Simulation summary

formula  case  method  remark  H–C separation at the saddle point for the bond that forms [angstrom]  Ru–H separation at the saddle point for the bond that forms [angstrom]  H-H separation in the transition state, bond broken in the reaction [angstrom]  minimum possible magnitude of the transition state's imaginary frequency [cm-1]
amorphous SiO2 with 4.1 OH per nm², carrying the product of O-H* + Ru(cymene)(chd) → O-Ru(cymene)(chd·H)*  reaction Ru(cymene)(chd·H)* + H2 → RuH(cymene)* + chd·H2, 1.45 nm² cell  r2SCAN+rVV10  a structure isn't fully relaxed; one patch of a glass that a learned potential made; the precursor's own reaction is doubtful; the slab has a lower form  1.59  1.63  1.13  914